α-cristobalite SiO2(101) surface with 2.4 trimethylsiloxy groups/nm² and 2.4 OH/nm², etch step (*O)Si(CH3)3 + HBr(g) → (*O)SiBr(CH3)2 + CH4(g) (HBr replacing CH3), A = 1.63 nm² per surface cell by RPBE//r2SCAN+rVV10 (remark: r2SCAN+rVV10 missed its lab check on barriers) -> Ea from the adsorbed state 0.91 eV, transition state energy with respect to the separated reactants 1.44 eV, reverse activation barrier relative to the adsorbed products 2.23 eV, overall barrier including desorption (largest rise from any state to a later one) 1.44 eV
clean Si(001) 2×1, reaction GeCl2(g) → GeCl2* (addition to dangling bonds; the Ge atom bridges the two sites) at neighbouring atoms of two dimers in one row (bare Si and bare Si), lateral cell area of 2.36 nm² by r2SCAN+rVV10 (remark: this method missed its lab check on barriers; a state with two lone dangling bonds may have a lower, spin-polarized form; no saddle was found) -> activation barrier relative to the start of the reaction pathway 0.00 eV